Calculated properties

At the r2SCAN+rVV10 level, FeNb2S4 in P-3m1 shows a volume per atom of 16.8 Å³/atom.

At the r2SCAN level, LaInIrO6 (10-10) in P-31c (top layer In (out of InIrO2), then 2 O, IrO2 (out of InIrO2), 2 O, 2 La, 2 O and InIrO2) shows a local magnetic moment of the topmost Ir atoms of 1.11 μB.

At the r2SCAN with HSE06 band edges level, the point defect Si_P in yttrium pentaphosphide in P2_1/m (Wyckoff position 4f (0.38, 0.59, 0.05)) shows a number of unpaired spins in charge state 0 of 1 and a number of unpaired spins in charge state -1 of 0.00.

At the HSE06 level, BaMg2Ti2O7 (010) in Imm2 (top layer O, then 2 Mg, from the bulk band edges) shows an EA of 2.92 eV.

According to r2SCAN+rVV10, ordered CdTe0.75Se0.25 (010) in Pmm2 (top layer CdTe, then CdTe and CdSe and, on the other side, top layer CdTe, then CdSe) has a surface energy averaged over both terminations of 0.38 J/m^2 and an average isotropic surface stress (positive = tensile) of 0.4 N/m.

At the r2SCAN level, TiNb5Ir2 (001) in P-4m2 (top layer Nb2Ir, then Nb) shows a work function Φ of 4.36 eV.

According to r2SCAN, HoCuSi (10-10) in P6_3/mmc (top layer half a plane of Ho, then CuSi) has a surface relaxation Δz of the outer Ho atoms (relative to the slab center, outward positive) of -0.15 Å.

According to r2SCAN, a random solid solution of Cu3As0.875Sb0.125Se4 in I-42m has a heat of formation of -0.20 eV/atom.

At the r2SCAN with HSE06 band edges level, the point defect H_i in CuNbS3 in Pnma (in the growth environment that most promotes this defect) shows a defect formation energy at mid-gap of 0.92 eV.

According to r2SCAN, the (0001) surface of Mg2B in P-3m1 (ending in Mg over Mg, Mg and 2 B and, on the other side, ending in Mg over 2 B) has a surface energy averaged over both terminations of 0.74 J/m^2 and an average isotropic surface stress (positive = tensile) of 1.2 N/m.

According to r2SCAN, the (21-34) surface of Y3AlO6 in R-3 (ending in Y2O3 over YO3) has a surface energy of 1.34 J/m^2.

According to HSE06, the (110) surface of Cu2Mn3O8 in C2/m (ending in O over O and Cu, from the bulk band edges) has an EA of 5.14 eV.

At the r2SCAN level, NbV2S (001) in Cmcm (top layer NbS, then V) shows a work function Φ of 3.40 eV.

At the r2SCAN with HSE06 band edges level, the point defect Cr_Sn in TiSnO4 in I4_1md shows a transition level ε(2+/+) measured from the VBM of 0.90 eV, a transition level ε(2+/+) measured down from the CBM of 2.54 eV, a transition level ε(+/0) measured from the VBM of 1.17 eV, a transition level ε(+/0) measured down from the CBM of 2.27 eV, a transition level ε(0/-) measured from the VBM of 1.65 eV and a transition level ε(0/-) measured down from the CBM of 1.78 eV.

According to HSE06, ThH2Br2 in R-3m has a calculated E_g (monolayer) of 3.82 eV.

At the r2SCAN level, SnP4O11 (110) in Cmce (top layer O (out of PO2), then PO (out of PO2) and PO2) shows a surface energy of 0.45 J/m^2.